Simulation summary

r²SCAN run on TaNbMo6 (Amm2) finished: spectral reflectance R(λ) at 450 nm = 61 %, spectral reflectance R(λ) at 550 nm = 60 %, spectral reflectance R(λ) at 633 nm = 62 %, spectral reflectance R(λ) at 650 nm = 62 %
r²SCAN run on Hf3TiC2Sb2 (P3m1) finished: density of states at the Fermi level = 0.49 per eV per atom